Calculated properties

Zr6CO in P312, trigonal
functional: DFT-PBEsol
heat of formation: -1.0 eV/atom

Al6N5As in Cm
functional: DFT-r2SCAN
average As-site bond length (4 nearest neighbors): 2.257 angstrom

ScNbCS in R3m, rhombohedral, -1.6% [0001] uniaxial strain
functional: DFT-r2SCAN
lattice parameter a: 3.360 angstrom
unit cell dimension c: 17.51 angstrom
calculated density: 5.295 g/cm^3
mean nearest-neighbor separation: 2.331 angstrom
shortest center-to-vertex distance in the S coordination polyhedron: 2.587 angstrom
longest S–X distance (X = first-shell neighbor): 2.661 angstrom

Sr2HfRuO6 in C2/m, monoclinic
functional: DFT-HSE06
magnetic moment per atom: 0.2 Bohr magnetons per atom

L12 LuAl3 in Pm-3m, cubic
functional: MACE-MPA-0 (machine-learned potential)
aggregate compressional wave velocity VP: 5.309 km s⁻¹
polycrystalline shear wave velocity: 3.272 km s⁻¹
Debye temperature (elastic): 406.6 K

ZnGeN2 in P3m1, trigonal
functional: PET-OMAD-S (machine-learned potential)
lowest optical phonon frequency at Γ (imaginary shown as negative): 120.3 cm^-1

Cd3Al in P4/mmm, tetragonal
functional: DFT (LDA)
density of electronic states g(E) within roughly 0.2 eV on either side of the Fermi level: 0.308 states/eV per atom

Nd2FeO4 in I4/mmm, tetragonal
functional: DFT-PBEsol
heat of formation: -2.7 eV/atom